## Al4Ir5Hf [P4/mmm], [001] axis strained uniaxially by +2.25%
M06-SX results
density of electronic states g(E) within roughly 0.2 eV on either side of the Fermi level: 0.107 states/eV per atom

## Cr5V3 [P4/mmm], -1% isotropic strain within the (110) plane
r²SCAN results
density of electronic states g(E) within roughly 0.2 eV on either side of the Fermi level: 0.599 states/eV per atom
average of the two in-plane principal stresses (tension taken as positive): -3.763 GPa

## Co2TiTa [P4/mmm]
LDA results
density of electronic states g(E) within roughly 0.2 eV on either side of the Fermi level: 1.377 states/eV per atom
mean magnitude of the group velocity on the Fermi surface: 3.100 10⁵ m/s

## RhHf2 [I4/mmm]
rSCAN results
density of electronic states g(E) within roughly 0.2 eV on either side of the Fermi level: 0.683 states/eV per atom
mean magnitude of the group velocity on the Fermi surface: 3.911 10⁵ m/s

## Mn8Ge [I4/mmm]
LDA results
density of electronic states g(E) within roughly 0.2 eV on either side of the Fermi level: 1.201 states/eV per atom

## TaAuS3 [Cmcm], at 4 gigapascals
OFR2 results
density of electronic states g(E) within roughly 0.2 eV on either side of the Fermi level: 0.043 states/eV per atom

## PdCrP [P-62m], UUD spin structure
r²SCAN results
density of electronic states g(E) within roughly 0.2 eV on either side of the Fermi level: 0.559 states/eV per atom
spin polarisation in the vicinity of the Fermi level: -9.01 %
largest single-site spin moment (m_max): 3.219 μB
magnetic energy difference ΔE vs. the FM-start calculation: 213.4 meV per Cr atom

## AlCo2Mn2Ti2Ge [P-4m2], fixed Ti2Mn2Ir2AlGe cell
r²SCAN results
remark: doubtful
density of electronic states g(E) within roughly 0.2 eV on either side of the Fermi level: 0.999 states/eV per atom
spin polarisation in the vicinity of the Fermi level: -50.69 %
largest single-site spin moment (m_max): 3.336 μB